Simulation summary

Calculations on Ni5In [P-62m] with DFT-r2SCAN yield a density of states N(E) averaged over approximately EF ± 0.2 eV of 1.184 states/eV per atom, a spin polarization ratio near the Fermi energy of -61.86 % and a highest spin moment of any atom of 0.603 μB.
Calculations on ZrVSi [P4/nmm, No. 129] with DFT-PBEsol yield a density of states N(E) averaged over approximately EF ± 0.2 eV of 0.487 states/eV per atom.
Calculations on V2Pb [I4/mmm, No. 139] (same cell size and shape as Ta2Pb) with r²SCAN+SOC yield a density of states N(E) averaged over approximately EF ± 0.2 eV of 0.816 states/eV per atom and a Fermi-surface average of vF of 2.520 10⁵ m/s.
Calculations on Mg2Pd3Sb [P-3m1, No. 164] with DFT-PBEsol yield a density of states N(E) averaged over approximately EF ± 0.2 eV of 0.347 states/eV per atom.
Calculations on IrPdNi2Si2 [P4mm, No. 99] with r²SCAN+SOC yield a density of states N(E) averaged over approximately EF ± 0.2 eV of 0.363 states/eV per atom.
With rMS-RPBEl, we obtain for WMoRu5Ir [Amm2, No. 38] a density of states N(E) averaged over approximately EF ± 0.2 eV of 0.823 states/eV per atom.
With DFT-r2SCAN, we obtain for PdPt2Bi2 [R-3m, No. 166] (biaxial ε∥ = -1%, (0001) plane) a density of states N(E) averaged over approximately EF ± 0.2 eV of 0.397 states/eV per atom, an E_strain of 2.258 meV per atom and a mean biaxial stress (tension positive) of -1.645 GPa.
Calculations on SrCuIn3 [I4mm, No. 107] (same cell size and shape as LaCuIn3) with HSEsol yield a density of states N(E) averaged over approximately EF ± 0.2 eV of 0.332 states/eV per atom.
With DFT-HSE06, we obtain for Mo2PdTe3Se3 [R3] a density of states N(E) averaged over approximately EF ± 0.2 eV of 0.256 states/eV per atom, a spin polarization ratio near the Fermi energy of 96.11 % and a highest spin moment of any atom of 2.093 μB.
With MS-PBEl, we obtain for infinite-layer CaCuO2 (uniaxial strain ε = +2% along [100]) a density of states N(E) averaged over approximately EF ± 0.2 eV of 0.177 states/eV per atom, a Fermi-surface average of vF of 6.783 10⁵ m/s, an E_strain of 2.786 meV per atom and a tension-positive uniaxial stress of 4.070 GPa.
With MS2, we obtain for AlZrSiN [P6_3mc, No. 186] a density of states N(E) averaged over approximately EF ± 0.2 eV of 0.566 states/eV per atom.
With DFT-PBEsol, we obtain for CaAgI5Br [P1, No. 1] (same cell size and shape as SrAgI5Br) (remark: doubtful: the average over energy may be far from the value at the Fermi level itself, and can even change the other way) a density of states N(E) averaged over approximately EF ± 0.2 eV of 0.594 states/eV per atom.